Calculated properties

crystal, symmetry, system, theory, remark, result
CuMgO₂, "Amm2, No. 38", -, GGA-PBEsol, -, D_calc 4.624 g cm⁻³; avg. NN distance r_NN 1.989 Å; length of lattice vector a 4.073 Å; cell parameter along the b axis 3.375 Å; c-axis length 6.262 Å; mean Cu–neighbor distance (4 nearest neighbors) 2.022 Å
Ag₃NbS₂Te₂, "Cmm2, No. 35", -, GGA-PBE, -, average electron effective mass 1.07 m_0
Al4SiO8, C2/m, -, GGA-PBEsol, -, average electron effective mass 0.40 m_0
CGe, "P6₃/mmc, No. 194", -, HSE06, -, computed E_g 1.0 eV
HfN₃Zr₂, "I4/mmm, No. 139", -, PET-OMat-S (machine-learned potential), -, lowest Γ-point phonon frequency excluding acoustic modes (imaginary reported as negative) 134.2 cm-1
Ge₆Si, "P1̄, No. 2", "Bi_Ge defect (site 1 of 6), 1 of 24 replaced", PET-MAD-S 1.6 (machine-learned potential), -, substitutional energy 1.3 eV
LaO₈Si₂Ta, "I4̄m2, No. 119", -, MACE-MPA-0 (machine-learned potential), -, incompressibility 179 GPa
AlB₄Mg, "Immm, No. 71", -, r²SCAN, -, density of states within about 0.2 eV of the Fermi energy 0.120 states/eV per atom
Pt₄SSe₅Te₂, -, atomically thin sheet, GGA-PBE, doubtful: it includes the strain energy of another functional's geometry, ΔE_mix vs. isostructural 2D Pt₂Se₃Te and 2D Pt₂S₃Te -0.959 meV atom⁻¹
BrCl₃Cr₄O₄, -, atomically thin sheet, PBE+U, doubtful, electron affinity χ 4.8 eV
VSnSe4, P2/m, "sheet, 2 layers", PBE+D3(BJ), -, magnetic moment per atom 0.2 Bohr magnetons per atom
Au₂Sc, "I4/mmm, No. 139", "(100) face, slab thickness = 7.0 Å", GGA-PBEsol, -, avg. NN distance r_NN 2.754 Å; film thickness t from the outermost nuclear positions 5.140 Å; smallest interatomic separation 2.739 Å
S₃SeSn₂, "P3̄m1, No. 164", "atomically thin sheet, 3-layer slab", vdW-DF-cx, -, ionization potential 6.4 eV
antiperovskite Ca₃OPb, "Pm3̄m, No. 221", "Cd_Pb defect, 1 of 8 replaced", AM05+U, "doubtful: the moment doesn't fit the electron count, so bands are partly filled on this k-mesh", total magnetization of the cell 0.994 μ_B; largest single-site spin moment (m_max) 0.050 μ_B
As₂CrO₆, "P3̄1m, No. 162", -, GGA-PBEsol, -, volume 10 A^3/atom
LaAu, Cmcm, "(010) surface, 22.7 Å film", r²SCAN, -, density of states within about 0.2 eV of the Fermi energy 0.771 states/eV per atom